Formula, Case, Theory, Remark, Result
baddeleyite-type hafnium(IV) oxide, "phosphorus at an interstitial site (Pᵢ), with the pure elements as reservoirs", hybrid DFT (HSE06), a lower state may be missing; an unsure finite-size correction; not checked against measurements, energy of formation for net charge +5 with the electron chemical potential at the VBM -9.53 eV
cyclo[CH2CH2CH2CHCH] adsorbed on Al-terminated Al3Ti(110), -, rev-vdW-DF2, this method missed its lab check on binding energies, "harmonic-oscillator adsorption free energy at 10 Pa, 200 °C 0.66 eV; harmonic-oscillator adsorption free energy at 10 Pa, 300 °C 0.89 eV; harmonic-oscillator adsorption free energy at 10 Pa, 400 °C 1.13 eV"
S substituting for Al at the Σ5 (310)[001] symmetric tilt grain boundary in L12 Al₃Sc, 0.95 solute atoms per nm², LAK + Landauer transport, the same calculation in r2SCAN missed its lab check on pure metals' clean boundaries; may not be converged, impurity-induced excess boundary resistance (resistance × area) 0.33 fΩ m²; resistance-area product 2.14 fΩ m²; mean probability of electron backscattering at the interface 55.3 %; Landauer G/A 0.2580 ×10¹⁵ S/m²
"P42/nmc tetragonal ZrO₂, Be on 3.12% of cation sites, compensating O vacancies on 1.56% of O sites", "clamped to the polar phase's (001) plane at 0% biaxial strain, in its own lowest orientation, one quasi-random Zr31BeO63 cell", r2SCAN+rVV10, "the tetragonal cell is distorted, and is tetragonal only on average", Bader charge of Be (average) 1.77 e; Bader charge of Zr (average) 2.69 e; Bader charge of O (average) -1.35 e
amorphous SiO2 with 4.1 OH per nm², "reaction [C2F3O2]* + Hf(NMe2)4 → NMe2* + [C2F3O2]Hf(NMe2)3 (Hf(NMe2)4 = tetrakis(dimethylamido)hafnium) at a full inhibitor layer of CF3COOH (bound by CF3COOH + OH* → C2O2F3* + H2O; 3.4 per nm²), less one molecule per cell,, 1.45 nm² cell", optB88-vdW//r2SCAN+rVV10, not checked against measurements; one patch of a glass that a learned potential made; the separated products may be too high; the slab has a lower form, reaction energy from the separated reactants to the separated products -0.81 eV
a-InGaZnO₄ functionalized with OH at 6.9 groups/nm², "F atom (bonded to Mo; accepting an H bond from O; one of 4 alike) of intact adsorbed MoF6, coverage 0.86 per nm²", r2SCAN+rVV10, "one small patch, and a learned potential made the glass; the surface is metastable, as it has a lower form; at best metastable, as a reacted form is lower; a bond of the surface opens", bond length d(F-Mo) 1.92 Å; r(H···A) as hydrogen-bond acceptor from O–H 2.08 Å; height relative to the topmost heavy atom of the surface before adsorption 0.8 Å
4H-carborundum, "vacancy–fluorine defect pair (Vac_Si–Fᵢ), 4H polytype, charge 0, spin 3/2, on the hexagonal site of Si, about Cs symmetry, nucleus: C with 4 Si at 1.87 to 1.90 Å, 2.87 Å from the atom with the most spin, mean of 2 alike", r2SCAN on HSE06 geometries, a state with opposed spins is lower; not HSE06's ground state, Voronoi atomic spin population ρ 0.042 electrons
Gd-doped wurtzite AlN with Gd on 33.3% of cation sites, "(0001) film at -1% biaxial strain, one quasi-random Al32Gd16N48 cell, uniform polarization reversal through the layered hexagonal structure", DFT (r2SCAN), not checked against measurements, "ferroelectric switching energy barrier 415.5 meV per formula unit; ΔE(reversed − initial), same dopant site occupancy 3.6 meV per formula unit"